| Compound | Space group | System | Theory | Remark | Result |
|---|---|---|---|---|---|
| TiN(111), with a full layer of O in the places of the next N, and H on one O in three versus methylated amorphous SiO2 (a model of SiOCH), with 2.8 Si-CH3 and 1.4 OH per nm² | - | initial uptake of bis(ethylcyclopentadienyl)ruthenium after the inhibitor bis(dimethylamino)dimethylsilane (100 Pa; a full layer wherever it stays), 10 Pa precursor partial pressure | transition-state theory on rev-vdW-DF2//r2SCAN+rVV10 (no better than guessing on published processes) | this method missed its lab check on sticking probabilities; first steps on ideal surfaces, not a film's selectivity; one patch of a glass that a learned potential made; the slab may have a lower form; this approach missed its lab check on selectivity; uptake on SiOCH may be too high; uptake on oxidised TiN is rough | log₁₀(r(oxidised TiN)/r(SiOCH)), T = 150 °C 10.0; log₁₀(r(oxidised TiN)/r(SiOCH)), T = 250 °C 7.1; log₁₀(r(oxidised TiN)/r(SiOCH)), T = 350 °C 5.3 |
| clean (100) surface of TiN | - | F atom (in F5Mo; bonded to Mo) of the adsorbed product of the step MoF6 → MoF5* + F*, at a coverage of 0.86/nm² | PBEsol ΔSCF on r2SCAN+rVV10 geometries | not checked against measurements; the program warned about the relaxation's electronic state; may be in another magnetic state; the product may have lower forms | BE(F 1s) + Φ(adsorbate-free surface) − BE(F 1s, F bonded to Mo in MoF₆ gas) -6.91 eV |
| HfBr₄ on β-Si₃N₄(0001) with 6.0 F and 6.0 NH per nm² | - | adsorbed as the whole molecule, 0.67 per square nanometre | r2SCAN+rVV10 | - | shortest bond from adsorbate Hf to surface F 2.48 Å; largest change in Br–Hf bond distance upon adsorption 0.048 Å |
| [In(CH₃N₅)(OH)(H₂O)₄]2+ cation in aqueous media | - | octahedral, singlet, ligand bound by 1 ring N, protonated at ring N; ligand, in any protonation state: 5-aminotetrazolate | ωB97M-V/SMD//B3LYP-D4 with 12 explicit outer waters | - | summed IAO partial charge of the outer waters 0.58 e |
| gaseous Ti(SH)⁺ | - | triplet, cation of: (sulfanyl)titanium | ωB97M-V//ωB97X-D3(BJ) | the singlet is spin-contaminated, so the true gap is probably about twice this | relative electronic energy of the singlet (triplet = 0) 0.44 eV |
| amorphous InGaZnO4 (cooled at 3 K/ps) | - | O atom (bonded to 2 In and 2 Ga; 3.28 Å from the defect) at an O vacancy (charge 0; the missing O was bonded to 1 In, 1 Ga and 1 Zn; nearest metals Ga at 1.5 Å, Zn at 1.8 Å, In at 1.8 Å, In at 3.4 Å and Zn at 3.4 Å) | LAK on r2SCAN geometries | such values missed their lab check; a learned potential made the glass; the sign means little, as η is near 1 | ¹⁷O NMR quadrupolar coupling parameter C_Q -3.69 MHz |
| the reaction cyclo[CCHCHCHCH]* → CHCHCHCHC* on Ni(111) | - | - | optB88-vdW//rev-vdW-DF2 | the same calculation in rev-vdW-DF2 missed its lab check | activation energy from the adsorbed reactant 0.65 eV |
| orthorhombic Ca-Ir-Sn compound CaIrSn₂ | Cmcm | relaxed using the r2SCAN functional, a the shortest axis and b the longest | r2SCAN + SOC | - | ρλ along the a axis at constant λ 15.5 ×10⁻¹⁶ Ω m²; resistivity–mean free path product for transport along b, constant-λ approximation 29.7 ×10⁻¹⁶ Ω m²; c-axis ρ₀λ figure of merit in the constant-mean-free-path approximation 22.4 ×10⁻¹⁶ Ω m²; ratio λ/⟨σ⟩ of mean free path to direction-averaged conductivity (constant λ) 21.0 ×10⁻¹⁶ Ω m² |
| hydroxylated tetragonal SrTiO3(001), SrO-ended, with 3.3 OH that bridge two Sr and 3.3 lattice OH per nm² | - | etch step *Sr + *OH + HCl(g) + H2O(g) → *Sr-Cl + H2O(g) + H2O(g) (HCl turning OH into H2O, with H2O as the proton's relay, with its Cl going to Sr), 1.21 nm² supercell | RPBE//r2SCAN+rVV10 | not checked against measurements; the surface is metastable, as it has a lower form | ΔE_rxn (separated reactants → separated products) -1.05 eV |
| 3-layer stack of MoSi2N4 in AbBcBbA CaAbAaC AbBcBbA stacking | - | site letters run upward through the stack, cations lowercase and anions uppercase | r2SCAN+rVV10 | not checked against measurements | mean on-site electrostatic potential of layer 2 with respect to that of layer 1 (layers labeled from the bottom) -122.3 mV; Δne transferred upwards from layer 1 to layer 2 2.64 ×10¹² cm⁻²; mean on-site electrostatic potential of layer 3 with respect to that of layer 2 (layers labeled from the bottom) 122.3 mV; Δne transferred upwards from layer 2 to layer 3 -2.64 ×10¹² cm⁻² |
| bare Mo(110) | - | C atom (bonded to 2 H and 2 C; one of 2 alike) of intact adsorbed BuOH, coverage 0.89 per nm² | RPBE ΔSCF on r2SCAN+rVV10 geometries | its lab check passed, but had no case like this | binding energy Eb of the carbon 1s level with respect to the Fermi energy after calibration to one experimental line 285.16 eV |
| gas-phase reaction TaI2 → TaI + I | - | - | a collision-limit estimate on PBE0-D3(BJ) | not checked against measurements; a ground state's spin is unsure; spin-orbit coupling is treated only roughly | log10 of an upper bound on the high-pressure rate constant in s⁻¹ at 200 °C -27.9; log10 of an upper bound on the high-pressure rate constant in s⁻¹ at 300 °C -20.2; log10 of an upper bound on the high-pressure rate constant in s⁻¹ at 400 °C -14.8 |
| HCl* dissociation into Cl* and H* on N-precovered, Si-terminated tetragonal MoSi₂(112) (9.7 N/nm²) | - | supercell area of 1.24 nm² | harmonic transition-state theory on optB88-vdW//rev-vdW-DF2 | the same calculation in rev-vdW-DF2 missed its lab check on clean surfaces' barriers; the surface itself rearranges; an adsorbed state may be short-lived; only a state on top of the layer, and a chemisorbed one may have been missed; the layer has a lower arrangement that the search missed; the barrier may be too high, as the path starts above the reactants' lowest state; may include a further rebuilding of the surface | log10 k_fwd (s⁻¹) at 200 °C 8.2; log10 k_fwd (s⁻¹) at 300 °C 9.1; log10 k_fwd (s⁻¹) at 400 °C 9.7 |
| W | Im-3m | Zn on W's site at the top of the slip by 1/2[11-1] on (112) | DFT (r2SCAN) | not checked against measurements; the reference site may not be converged | E_seg at the site nearest the fault plane, negative for binding -0.924 eV |
| 4H-SiC (P63mc) with Sb on 6.25% of the Si sites (3.0×10²¹ cm⁻³) | - | periodic array of neutral dopants, site beside 4 C (quasi-cubic), at the undoped r2SCAN lattice, site symmetry 3m, no spin-orbit coupling | TASK on r2SCAN geometries | the same calculation in HSE06 missed its lab check; another form is close in energy, and other methods may prefer it | theoretical change in the gap between the host-like VBM and CBM on doping -0.165 eV |
| wurtzite AlN with Ge on 12.5% of the cation sites and compensating vacancies on 4.17% of the cation sites | - | stress-free, one quasi-random Al40Ge6N48 cell, single domain | DFT (PBEsol) | the same calculation in r2SCAN+rVV10 missed its lab check | piezo coefficient d33 6.2 pm/V; piezo coefficient d31 -2.5 pm/V; piezo coefficient d15 -3.5 pm/V; d33,f of a substrate-clamped film along the c axis 4.73 pm/V |